Computed values

La on Hf's site in a stack of monoclinic HfO2(010) between TiN(001) electrodes with 3.7 more O per nm², 2.8 Å from the electrode's outer plane at interface 1, at a site bonded to 6 O, 9.4×10¹³ per cm² by r²SCAN (remark: one site in one model; not checked against measurements) → defect formation energy (DFE) at the electrode's E_F, w.r.t. La(dhcp) and Hf(hcp) 0.36 eV